Calculations on GaCuMg (space group P-62m) (in the MgCuAl lattice) with DFT (PBEsol) yield a phonon-limited basal-plane resistivity at 300 K of 13.13 μΩ-cm, a c-axis electron-phonon resistivity at 300 K of 8.701 μΩ-cm, an electron-phonon coupling constant λ of 0.476 and an electronic mean free path ℓ at 300 K of 9.770 nm.
Calculations on CuAuCaSi₂ (space group I-4m2) (in the CaNiCuSi₂ lattice) with DFT (r2SCAN) yield a phonon-limited basal-plane resistivity at 300 K of 9.043 μΩ-cm, a c-axis electron-phonon resistivity at 300 K of 6.240 μΩ-cm, an electron-phonon coupling constant λ of 0.228 and an electronic mean free path ℓ at 300 K of 17.49 nm.
Calculations on PdMoZrHf (space group P4mm) with DFT (r2SCAN) yield a phonon-limited basal-plane resistivity at 300 K of 18.88 μΩ-cm, a c-axis electron-phonon resistivity at 300 K of 23.16 μΩ-cm, an electron-phonon coupling constant λ of 0.412 and an electronic mean free path ℓ at 300 K of 7.608 nm.
With DFT (r2SCAN), we obtain for Ta2ZrWC3 (space group R3m) (on the lattice of Ta2NbWC3) a phonon-limited basal-plane resistivity at 300 K of 75.12 μΩ-cm, a c-axis electron-phonon resistivity at 300 K of 65.93 μΩ-cm, an electron-phonon coupling constant λ of 0.560 and an electronic mean free path ℓ at 300 K of 3.330 nm.
Calculations on Ca3ZnAl3Sn2 (space group P-62m) with DFT (r2SCAN) yield a phonon-limited basal-plane resistivity at 300 K of 50.23 μΩ-cm, a c-axis electron-phonon resistivity at 300 K of 48.99 μΩ-cm, an electron-phonon coupling constant λ of 0.568 and an electronic mean free path ℓ at 300 K of 5.589 nm.
Calculations on Nb₂W₃Ta₂ (space group R-3m) with DFT (r2SCAN) yield a phonon-limited basal-plane resistivity at 300 K of 9.199 μΩ-cm, a c-axis electron-phonon resistivity at 300 K of 9.536 μΩ-cm, an electron-phonon coupling constant λ of 0.505 and an electronic mean free path ℓ at 300 K of 7.763 nm.
With DFT (PBEsol), we obtain for MoP (molybdenum phosphide) (space group P-6m2) a phonon-limited basal-plane resistivity at 300 K of 11.42 μΩ-cm, a c-axis electron-phonon resistivity at 300 K of 8.341 μΩ-cm, an electron-phonon coupling constant λ of 0.268 and an electronic mean free path ℓ at 300 K of 11.23 nm.
With DFT (r2SCAN), we obtain for Mg2NiAg (space group P4/mmm) a phonon-limited basal-plane resistivity at 300 K of 4.952 μΩ-cm, a c-axis electron-phonon resistivity at 300 K of 5.081 μΩ-cm, an electron-phonon coupling constant λ of 0.198 and an electronic mean free path ℓ at 300 K of 19.44 nm.
Calculations on Mg₃CaSr₂ (space group P4/mmm) with DFT (r2SCAN) yield a phonon-limited basal-plane resistivity at 300 K of 16.11 μΩ-cm, a c-axis electron-phonon resistivity at 300 K of 17.39 μΩ-cm, an electron-phonon coupling constant λ of 0.317 and an electronic mean free path ℓ at 300 K of 8.999 nm.
With DFT (r2SCAN), we obtain for Ag₄HfSc (space group P4/mmm) a phonon-limited basal-plane resistivity at 300 K of 26.31 μΩ-cm, a c-axis electron-phonon resistivity at 300 K of 93.75 μΩ-cm, an electron-phonon coupling constant λ of 0.344 and an electronic mean free path ℓ at 300 K of 9.383 nm.
Calculations on AuCa₂ (space group I4/mmm) with DFT (r2SCAN) yield a phonon-limited basal-plane resistivity at 300 K of 13.15 μΩ-cm, a c-axis electron-phonon resistivity at 300 K of 12.61 μΩ-cm, an electron-phonon coupling constant λ of 0.248 and an electronic mean free path ℓ at 300 K of 11.82 nm.
With DFT (r2SCAN), we obtain for Al₃In₂NiY₃ (space group P-62m) a phonon-limited basal-plane resistivity at 300 K of 22.40 μΩ-cm, a c-axis electron-phonon resistivity at 300 K of 57.08 μΩ-cm, an electron-phonon coupling constant λ of 0.185 and an electronic mean free path ℓ at 300 K of 11.79 nm.
Calculations on LaRuBN (space group P4/nmm) with DFT (PBEsol) (remark: doubtful) yield a phonon-limited basal-plane resistivity at 300 K of 19.87 μΩ-cm and an electron-phonon coupling constant λ of 0.631.
With DFT (r2SCAN), we obtain for β-molybdenum digermanide (remark: doubtful) a phonon-limited basal-plane resistivity at 300 K of 33.48 μΩ-cm, a c-axis electron-phonon resistivity at 300 K of 20.04 μΩ-cm, an electron-phonon coupling constant λ of 0.113 and an electronic mean free path ℓ at 300 K of 22.48 nm. Experiment gives MoGe2 (phase not stated) a resistivity of 153 μΩ cm.
With DFT (r2SCAN), we obtain for Al₄Ta (space group R-3m) a phonon-limited basal-plane resistivity at 300 K of 9.358 μΩ-cm, a c-axis electron-phonon resistivity at 300 K of 34.96 μΩ-cm, an electron-phonon coupling constant λ of 0.501 and an electronic mean free path ℓ at 300 K of 8.950 nm.
With DFT (PBEsol), we obtain for Ga₂Co (space group P4/mmm) a phonon-limited basal-plane resistivity at 300 K of 7.665 μΩ-cm, a c-axis electron-phonon resistivity at 300 K of 17.15 μΩ-cm, an electron-phonon coupling constant λ of 0.346 and an electronic mean free path ℓ at 300 K of 11.78 nm.
Calculations on ZnNb₂Ta₃ (space group P4/mmm) with DFT (r2SCAN) yield a phonon-limited basal-plane resistivity at 300 K of 21.30 μΩ-cm, a c-axis electron-phonon resistivity at 300 K of 68.33 μΩ-cm, an electron-phonon coupling constant λ of 0.746 and an electronic mean free path ℓ at 300 K of 3.324 nm.
Calculations on ZnAgCdPt (space group P4mm) (in the PtAuAgZn lattice) with DFT (r2SCAN) yield a phonon-limited basal-plane resistivity at 300 K of 6.132 μΩ-cm, a c-axis electron-phonon resistivity at 300 K of 6.185 μΩ-cm, an electron-phonon coupling constant λ of 0.264 and an electronic mean free path ℓ at 300 K of 18.80 nm.
Calculations on Al₃WTa₂ (space group R-3m) with DFT (r2SCAN) yield a phonon-limited basal-plane resistivity at 300 K of 71.61 μΩ-cm, a c-axis electron-phonon resistivity at 300 K of 70.98 μΩ-cm, an electron-phonon coupling constant λ of 1.034 and an electronic mean free path ℓ at 300 K of 2.264 nm.
Calculations on Al₂Sc₆CN (space group Fm-3m) (-2.4% [111] uniaxial strain) with DFT (r2SCAN) yield a phonon-limited basal-plane resistivity at 300 K of 21.33 μΩ-cm, a c-axis electron-phonon resistivity at 300 K of 21.56 μΩ-cm, an electron-phonon coupling constant λ of 0.105 and an electronic mean free path ℓ at 300 K of 14.68 nm.
Calculations on Ru7Rh (space group P-6m2) with DFT (PBEsol) yield a phonon-limited basal-plane resistivity at 300 K of 7.346 μΩ-cm, a c-axis electron-phonon resistivity at 300 K of 9.028 μΩ-cm, an electron-phonon coupling constant λ of 0.418 and an electronic mean free path ℓ at 300 K of 7.670 nm.
With DFT (r2SCAN), we obtain for Mo₂W (space group P4/nmm) a phonon-limited basal-plane resistivity at 300 K of 5.930 μΩ-cm, a c-axis electron-phonon resistivity at 300 K of 6.261 μΩ-cm, an electron-phonon coupling constant λ of 0.366 and an electronic mean free path ℓ at 300 K of 13.44 nm.
With DFT (r2SCAN), we obtain for RhPt₂ (space group I4/mmm) a phonon-limited basal-plane resistivity at 300 K of 11.24 μΩ-cm, a c-axis electron-phonon resistivity at 300 K of 11.97 μΩ-cm, an electron-phonon coupling constant λ of 0.659 and an electronic mean free path ℓ at 300 K of 3.789 nm.
Calculations on Nb₄MoN₅ (space group P-6m2) with DFT (r2SCAN) yield a phonon-limited basal-plane resistivity at 300 K of 43.83 μΩ-cm, a c-axis electron-phonon resistivity at 300 K of 58.98 μΩ-cm, an electron-phonon coupling constant λ of 0.614 and an electronic mean free path ℓ at 300 K of 8.802 nm.